Crystal  Symmetry  Case  Functional  Result
La2SbN  P21/m  -  DFT-r2SCAN  rigidity modulus 28 GPa; Young's modulus of elasticity 72 GPa
TaMgAs2  P63/mmc  (10-14) surface plane  DFT-r2SCAN  E_surf 1.0 J/m²
AlGaO3  R-3  -  DFT-r2SCAN  E_form -2.7 eV atom⁻¹
RhPtSi2  P21/m  (011) surface, slab: large  RPBE  E_ad of H using RPBE -0.61 eV; E_ad of S using RPBE -0.67 eV; difference in energy of adsorption (H minus S) at the GGA-RPBE level 0.07 eV
In8Cs7Sb8As3Te  P21  -  r2SCAN+rVV10  average volume per atom 38 Å^3/atom
Ti3SrO7  P21/m  -  DFT-r2SCAN  E_form -3.4 eV atom⁻¹
Cu3VSe2S2  Cmm2  -  r2SCANh  computed direct band gap 2.06 eV; computed fundamental gap including spin–orbit effects 1.66 eV; crystallographic density D_x 4.65 g/cm3; E_hull (compound itself excluded from the hull) -1 meV atom⁻¹
TcHg10PbSe4S8  P1  -  r2SCAN+rVV10  largest local moment 2.97 μ_B; saturation magnetisation μ_0M_s 0.00 T; ferromagnetic stabilization energy relative to the lowest competing magnetic order -21 meV per magnetic atom
defect chalcopyrite Ga2ZnS4  -  -  DFT-r2SCAN  static dielectric constant ε_0 9
Ti(CN2)2  Pn-3m  -  DFT-r2SCAN  crystallographic density D_x 1.17 g/cm3; E_hull (compound itself excluded from the hull) 231 meV atom⁻¹; E_coh 5.92 eV atom⁻¹
ZnHgSi2As4  I-4  -  DFT-r2SCAN  computed direct band gap 1.03 eV
Ti2Hf5N8  Immm  -  DFT-r2SCAN  E_form -1.9 eV atom⁻¹